First-principles data

- Ru(0001) on YAlO3(100) (orthorhombic perovskite structure): r²SCAN+rVV10 with HSE06 band edges Schottky barrier to the conduction band 3.45 eV
- TiW(110) [bcc (110)] contact to cubic GaN(110): r²SCAN+rVV10 with HSE06 band edges (remark: this method failed a lab check: a barrier's change between two metals on one substrate) Schottky barrier to the conduction band 0.355 eV, Schottky barrier to the valence band 2.65 eV
- Zr(0001)/ThO2(111) interface: r²SCAN+rVV10 with HSE06 band edges Schottky barrier to the conduction band 1.49 eV
- PrPt2(111) contact to BaMg2Sb2(10-11), lattice match 2: r²SCAN+rVV10 with HSE06 band edges (remark: this method failed a lab check: a barrier's change between two metals on one substrate; 4f levels left out) Schottky barrier to the conduction band 0.285 eV, Schottky barrier to the valence band 0.881 eV
- IrO2(110) contact to ZnF2(100), lattice match 2: r²SCAN+rVV10 with HSE06 band edges (remark: this method failed a lab check: a barrier's change between two metals on one substrate) Schottky barrier to the conduction band 1.29 eV, Schottky barrier to the valence band 4.86 eV
- Fm-3m Ac(110) on F-43m BAs(110), fit 3: r²SCAN+rVV10 with HSE06 band edges (remark: this method failed a lab check: a barrier's change between two metals on one substrate) Schottky barrier to the conduction band 1.29 eV, Schottky barrier to the valence band 0.465 eV
- P-6m2 NbN(10-10) on Fm-3m NaH(100): r²SCAN+rVV10 with HSE06 band edges (remark: this method failed a lab check: a barrier's change between two metals on one substrate) Schottky barrier to the conduction band 3.52 eV, Schottky barrier to the valence band 1.37 eV
- P63/mmc Ti2InN(0001) on Fm-3m Rb2O(111): r²SCAN+rVV10 with HSE06 band edges (remark: this method failed a lab check: a barrier's change between two metals on one substrate) Schottky barrier to the conduction band 2.01 eV, Schottky barrier to the valence band 0.736 eV
- YGe3(010) contact to AlSb(100): r²SCAN+rVV10 with HSE06 band edges (remark: this method failed a lab check: a barrier's change between two metals on one substrate) Schottky barrier to the conduction band 1.08 eV, Schottky barrier to the valence band 0.474 eV
- Au(111) contact to K3OI(100): r²SCAN+rVV10 with HSE06 band edges (remark: this method failed a lab check: a barrier's change between two metals on one substrate) Schottky barrier to the conduction band 1.18 eV, Schottky barrier to the valence band 1.18 eV
- TiGe2 in contact with AlGaSb2(110): r²SCAN with HSE06 band edges (remark: this method failed a lab check: a barrier's change between two contacts on one III–V crystal; this method failed a lab check: a barrier's change between two nitrides or other such compounds on Si or Ge) Schottky barrier to the conduction band 0.414 eV, Schottky barrier to the valence band 0.434 eV
- TiAl(101)/polar orthorhombic hafnia-type ZrO2(110) interface: r²SCAN+rVV10 with HSE06 band edges Schottky barrier to the conduction band 1.38 eV